First-principles data

- NbTa₂N₃ in P6̄, no. 174, S_N defect, 1 of 18 replaced: r²SCAN electronic density of states near the Fermi level (within about 0.4 eV) 0.165 states/eV per atom